Computed values

crystal & symmetry & theory & mh* along c [m0] & hole mass along the a-axis [m0] \\
\hline
PtBr₂Cl₂ & Cmmm, #65 & r²SCAN+rVV10 & 1.3 & 1.5 \\